r2SCAN run on silicon carbide (SiC) (P6_3mc, #186), (0001) cleavage through a layer of interstitial H, 4H polytype, 6.1 H per nm² or 1 per 2 primitive cells of the plane, neutral cell, cut between atomic planes 1.89 Å apart, with Si outermost on one side and C on the other, with H on the relaxed surface after cleaving (remark: may depend on the slab's thickness) finished: work function (of the face with H, on the side cut with C outermost) = 3.77 eV
PBEsol run on nickel (Ni) (Fm-3m, #225), (221) surface plane, unreconstructed (111) vicinal (remark: not checked against measurements) finished: work function = 4.87 eV [experiment: Ni (Fm-3m): work function = 5.03 eV (polycrystal, thermionic)]
r2SCAN run on potassium tantalate (KTaO3) (Pm-3m, #221), (100) surface plane, cubic perovskite structure, 16.0 Å slab, relaxed in the 1×1 cell, cut between atomic planes 2.00 Å apart, with K and O outermost on one side and Ta and O on the other (remark: may depend on the slab's thickness) finished: work function (on the side cut with K and O outermost) = 4.59 eV, work function (on the side cut with Ta and O outermost) = 3.27 eV
LDA on rescaled PBEsol geometries run on cobalt (Co) (Fm-3m, #225), crystal surface cut parallel to the (3 -1 1) plane, unreconstructed (100) vicinal (remark: not checked against measurements) finished: work function = 4.87 eV
r2SCAN run on iridium (Ir) (Fm-3m, #225), (111) cleavage through a layer of interstitial H, H coverage 5.21 atoms nm⁻² or 1 per 3 primitive 1×1 cells, no net cell charge, cleavage through a 2.22 Å interlayer gap, H on the relaxed free surface after separation finished: work function (of the face with H) = 5.49 eV
PBEsol run on titanium (Ti) (P6_3/mmc, #194), 2D triangular Ti_15 cluster adsorbed on the (0001) facet, unreconstructed, monolayer-high, unfaulted stacking, 6×6 supercell, A-type step edges (square microfacets) finished: work function = 3.74 eV
r2SCAN+rVV10 on rescaled PBEsol geometries run on rhodium (Rh) (Fm-3m, #225), crystal surface cut parallel to the (5 3 -1) plane, unreconstructed (110) vicinal (remark: not checked against measurements; run without spin, though a magnetic state lies lower) finished: work function = 4.68 eV
PBEsol run on Cu(2 ML)/Pt(111) (pseudomorphic) (remark: the added element's arrangement is assumed) finished: work function = 4.51 eV
r2SCAN run on Cu3Sn(001) surface (Pmmn, #59), D0a structure, axes b < c < a, 19.1 Å slab, relaxed in the 1×1 cell, cut between atomic planes 1.51 Å apart, with Sn outermost on both sides finished: work function = 4.57 eV
r2SCAN run on ruthenium (Ru) (P6_3/mmc, #194), cleavage along a (0001) plane doped with Sn at Ru sites, Sn coverage 3.95 atoms nm⁻² or 1 per 4 primitive 1×1 cells, no net cell charge, cleavage through a 2.13 Å interlayer gap, Sn on the relaxed free surface after separation (remark: r2SCAN probably overstates the clean faces' magnetism) finished: work function (of the face with Sn) = 4.58 eV
r2SCAN run on vanadium carbide (VC) (Fm-3m, #225), (100) surface plane, optimized 1×1 slab, 16.6 Å thick, cut between layers with spacing d = 2.07 Å, V + C termination at both top and bottom finished: work function = 4.27 eV [experiment: VC (Fm-3m): work function = 3.85 eV (298 K)]
PBEsol run on copper (Cu) (Fm-3m, #225), 2D triangular Cu_10 cluster adsorbed on the (111) facet, unreconstructed, monolayer-high, unfaulted stacking, 6×6 supercell, A-type step edges (square microfacets) finished: work function = 4.54 eV
r2SCAN run on titanium monosilicide (TiSi) (Pnma, #62), (010) surface plane, FeB-type structure, axes b < c < a, 18.2 Å slab, relaxed in the 1×1 cell, cut between atomic planes 1.82 Å apart, with Ti and Si outermost on both sides finished: work function = 3.94 eV
PBEsol run on TiN (Fm-3m), (375) surface, unreconstructed, vicinal to Ti-ended (111), second lowest-energy edge termination in PBEsol at midway chemical potentials, whose least coordinated atom is Ti with 2 neighbours, stoichiometric (remark: not checked against measurements) finished: work function = 3.76 eV [experiment: TiN (Fm-3m): work function = 4.7 eV]
r2SCAN run on boron nitride (BN) (F-43m, #216), (111) surface plane, slab thickness 18.8 Å, surface cell 1×1, ions relaxed, plane spacing d = 1.56 Å at the cut, as-cut terminations B and N (remark: may depend on the slab's thickness; the slab has begun to turn into another phase) finished: work function (on the side cut with B outermost) = 3.69 eV, work function (on the side cut with N outermost) = 5.61 eV